Task: estimate the AMSET without the carriers' screening of phonons (r2SCAN's bands fitted to HSE06's, with spin-orbit coupling) result for CaBi2Te4 (R-3m).
Answer: electron mobility at 600 K (AMSET) 114 cm²/Vs, AMSET-calculated power factor (PF) at 600 K, maximised over electron concentration 3.6 μW/(cm K²), thermoelectric power from AMSET for 10¹⁹ electrons/cm³ at 600 K -141 μV K⁻¹, peak dimensionless figure of merit for electron carriers at 600 K with an assumed phonon thermal conductivity κph 0.17, μe (AMSET, 600 K, second-best axis) 164 cm²/Vs and polar optical phonon scattering rate of electrons in the pure crystal at 600 K 96.4 per ps

Task: estimate the AMSET without the carriers' screening of phonons (r2SCAN's bands fitted to HSE06's, with spin-orbit coupling) result for Al₂GeTe (I4̄2d).
Answer: electron mobility at 600 K (AMSET) 88 cm²/Vs, AMSET-calculated power factor (PF) at 600 K, maximised over electron concentration 30.6 μW/(cm K²), thermoelectric power from AMSET for 10¹⁹ electrons/cm³ at 600 K -375 μV K⁻¹, peak dimensionless figure of merit for electron carriers at 600 K with an assumed phonon thermal conductivity κph 1.02, μe (AMSET, 600 K, second-best axis) 99 cm²/Vs and polar optical phonon scattering rate of electrons in the pure crystal at 600 K 43.3 per ps

Task: estimate the AMSET without the carriers' screening of phonons (r2SCAN's bands fitted to HSE06's, with spin-orbit coupling) result for RbAs (P212121).
Answer: electron mobility at 600 K (AMSET) 11 cm²/Vs, AMSET-calculated power factor (PF) at 600 K, maximised over electron concentration 3.2 μW/(cm K²), thermoelectric power from AMSET for 10¹⁹ electrons/cm³ at 600 K -326 μV K⁻¹, peak dimensionless figure of merit for electron carriers at 600 K with an assumed phonon thermal conductivity κph 0.17, μe (AMSET, 600 K, second-best axis) 8 cm²/Vs and polar optical phonon scattering rate of electrons in the pure crystal at 600 K 276.2 per ps

Task: estimate the AMSET without the carriers' screening of phonons (r2SCAN's bands fitted to HSE06's, with spin-orbit coupling) result for RbCu3Se2 (P-3m1).
Answer: electron mobility at 600 K (AMSET) 13 cm²/Vs, AMSET-calculated power factor (PF) at 600 K, maximised over electron concentration 12.9 μW/(cm K²), thermoelectric power from AMSET for 10¹⁹ electrons/cm³ at 600 K -376 μV K⁻¹, peak dimensionless figure of merit for electron carriers at 600 K with an assumed phonon thermal conductivity κph 0.35, μe (AMSET, 600 K, second-best axis) 17 cm²/Vs and polar optical phonon scattering rate of electrons in the pure crystal at 600 K 232.7 per ps

Q: What does AMSET without the carriers' screening of phonons (r2SCAN's bands fitted to HSE06's, with spin-orbit coupling) give for BiGa₂S₄ (P4/nnc)?
A: The electron mobility at 600 K (AMSET) is 1 cm²/Vs, the AMSET-calculated power factor (PF) at 600 K, maximised over electron concentration is 1.2 μW/(cm K²), the thermoelectric power from AMSET for 10¹⁹ electrons/cm³ at 600 K is -492 μV K⁻¹, the peak dimensionless figure of merit for electron carriers at 600 K with an assumed phonon thermal conductivity κph is 0.07, the μe (AMSET, 600 K, second-best axis) is 1 cm²/Vs and the polar optical phonon scattering rate of electrons in the pure crystal at 600 K is 446.5 per ps.

Task: estimate the AMSET without the carriers' screening of phonons (r2SCAN's bands fitted to HSE06's, with spin-orbit coupling) result for Na2AgP (Cmcm).
Answer: electron mobility at 600 K (AMSET) 44 cm²/Vs, AMSET-calculated power factor (PF) at 600 K, maximised over electron concentration 11.5 μW/(cm K²), thermoelectric power from AMSET for 10¹⁹ electrons/cm³ at 600 K -313 μV K⁻¹, peak dimensionless figure of merit for electron carriers at 600 K with an assumed phonon thermal conductivity κph 0.48, μe (AMSET, 600 K, second-best axis) 17 cm²/Vs and polar optical phonon scattering rate of electrons in the pure crystal at 600 K 133.2 per ps

Task: estimate the AMSET without the carriers' screening of phonons (r2SCAN's bands fitted to HSE06's, with spin-orbit coupling) result for SrIn₂P₂ (P6₃/mmc).
Answer: electron mobility at 600 K (AMSET) 283 cm²/Vs, AMSET-calculated power factor (PF) at 600 K, maximised over electron concentration 37.9 μW/(cm K²), thermoelectric power from AMSET for 10¹⁹ electrons/cm³ at 600 K -166 μV K⁻¹, peak dimensionless figure of merit for electron carriers at 600 K with an assumed phonon thermal conductivity κph 0.51, μe (AMSET, 600 K, second-best axis) 258 cm²/Vs and polar optical phonon scattering rate of electrons in the pure crystal at 600 K 42.8 per ps

Task: estimate the AMSET without the carriers' screening of phonons (r2SCAN's bands fitted to HSE06's, with spin-orbit coupling) result for zinc-blende CdSe (F-43m).
Answer: electron mobility at 600 K (AMSET) 170 cm²/Vs, AMSET-calculated power factor (PF) at 600 K, maximised over electron concentration 3.9 μW/(cm K²), thermoelectric power from AMSET for 10¹⁹ electrons/cm³ at 600 K -139 μV K⁻¹, peak dimensionless figure of merit for electron carriers at 600 K with an assumed phonon thermal conductivity κph 0.19, μe (AMSET, 600 K, second-best axis) 170 cm²/Vs and polar optical phonon scattering rate of electrons in the pure crystal at 600 K 77.8 per ps

Task: estimate the AMSET without the carriers' screening of phonons (r2SCAN's bands fitted to HSE06's, with spin-orbit coupling) result for Cu2InAlSe4 (I-4).
Answer: electron mobility at 600 K (AMSET) 248 cm²/Vs, AMSET-calculated power factor (PF) at 600 K, maximised over electron concentration 7.0 μW/(cm K²), thermoelectric power from AMSET for 10¹⁹ electrons/cm³ at 600 K -162 μV K⁻¹, peak dimensionless figure of merit for electron carriers at 600 K with an assumed phonon thermal conductivity κph 0.33, μe (AMSET, 600 K, second-best axis) 256 cm²/Vs and polar optical phonon scattering rate of electrons in the pure crystal at 600 K 41.2 per ps

Q: What does AMSET without the carriers' screening of phonons (r2SCAN's bands fitted to HSE06's, with spin-orbit coupling) give for Ag₂MgGeO₄ (Pc) (temperature: 600, bands: hse06, carriers: electrons, doping: 19)?
A: The electron mobility at 600 K (AMSET) is 18 cm²/Vs, the μe (AMSET, 600 K, second-best axis) is 19 cm²/Vs, the POP share of the total electron scattering rate at 600 K (pure crystal) is 95 %, the polar optical phonon scattering rate of electrons in the pure crystal at 600 K is 252.0 per ps, the AMSET-calculated mobility at 600 K for an electron concentration of 10¹⁹ cm⁻³ is 16 cm²/Vs and the electrical conductivity at an electron concentration of 10¹⁹ cm⁻³ and 600 K (AMSET) is 26 S/cm.

Task: estimate the AMSET without the carriers' screening of phonons (r2SCAN's bands fitted to HSE06's, with spin-orbit coupling) result for chalcopyrite magnesium germanium phosphide.
Answer: electron mobility at 600 K (AMSET) 94 cm²/Vs, AMSET-calculated power factor (PF) at 600 K, maximised over electron concentration 29.5 μW/(cm K²), thermoelectric power from AMSET for 10¹⁹ electrons/cm³ at 600 K -357 μV K⁻¹, peak dimensionless figure of merit for electron carriers at 600 K with an assumed phonon thermal conductivity κph 0.93, μe (AMSET, 600 K, second-best axis) 89 cm²/Vs and polar optical phonon scattering rate of electrons in the pure crystal at 600 K 42.0 per ps

Task: estimate the AMSET without the carriers' screening of phonons (r2SCAN's bands fitted to HSE06's, with spin-orbit coupling) result for BiCuTe₂ (Pnma).
Answer: electron mobility at 600 K (AMSET) 22 cm²/Vs, AMSET-calculated power factor (PF) at 600 K, maximised over electron concentration 28.7 μW/(cm K²), thermoelectric power from AMSET for 10¹⁹ electrons/cm³ at 600 K -408 μV K⁻¹, peak dimensionless figure of merit for electron carriers at 600 K with an assumed phonon thermal conductivity κph 1.02, μe (AMSET, 600 K, second-best axis) 22 cm²/Vs and polar optical phonon scattering rate of electrons in the pure crystal at 600 K 105.6 per ps